Computed values

At the r²SCAN level, Ca2Rh4Ga3Ge [#115] shows a mean Ca Bader volume of 13.5 Å^3, a mean Rh Bader volume of 22.3 Å^3, a mean Ga Bader volume of 15.5 Å^3 and a mean Ge Bader volume of 17.9 Å^3.
At the r2SCAN+rVV10 level, Rb3Bi2NpSe6 [#12] shows a Rb 4p orbital occupancy per atom of 6.0, a band center ε_4p − E_VBM of occupied Rb states of -11.55 eV, a Bi 6s orbital occupancy per atom of 2.0, a band center ε_6s − E_VBM of occupied Bi states of -10.74 eV, a Bi 6p orbital occupancy per atom of 2.2 and a Np 6d orbital occupancy per atom of 1.9.
At the r2SCAN + SOC level, YBr2F [#194] shows a spin-splitting energy ΔE (VB) of 0.00 meV, a spin-splitting parameter α of the valence band of 0.00 eV Å, a spin splitting of the conduction band of 0.00 meV and a k-linear conduction-band spin-splitting coefficient of 0.00 eV Å.
According to r2SCAN+rVV10, C18H17NO3S [#2] has an electron band mass of 3.70 mₑ.
At the r²SCAN level, TiP-type HfP [#194] shows a hyperbolic bandwidth of 0.00 eV and an average interband ε₂ between 800 and 2500 nm of 34.
At the r²SCAN level, Sc5MnCo6 [#71] shows a magnetisation μ0M of 0.37 T and a spin polarization ratio at the Fermi level of 10 %.
At the r²SCAN level, Ni4PdPt3 [#123] shows an abs(m_spin) on Ni (SOC) of 0.93 μB, an abs(m_spin) on Pd (SOC) of 0.29 μB, an abs(m_spin) on Pt (SOC) of 0.36 μB and a net μ_spin (SOC) of 4.80 μB per formula unit.
According to r²SCAN, Ta4AuZnC2 [#187] has an average interband ε₂ between 800 and 2500 nm of 37.
According to r²SCAN, BaAg3Al [#63] has a distance between nearest aluminum atoms of 2.72 Å, a shortest Ag–Al bond length of 2.73 Å and a shortest Ba–Ag bond length of 3.35 Å.
According to r²SCAN, Ti6CuGa [P4/mmm] has a Bader partial charge averaged over Ti sites of 0.59 e, a Bader partial charge averaged over Cu sites of -1.80 e and a Bader partial charge averaged over Ga sites of -1.73 e.
According to r²SCAN, BaAgGa11 [#12] has a real part of the dielectric function at 633 nm of -33 and an imaginary part of the dielectric function at 633 nm of 34.
At the r2SCAN+rVV10 shifted to the HSE06 gap level, ZnGe2Br6 [#15] shows a refractive index n along [010] at λ = 589 nm of 2.27, a RI at 589 nm (vibration direction 46° from a) of 2.29 and an index of refraction at 589 nm for light polarized 17° from the c-axis of 2.44.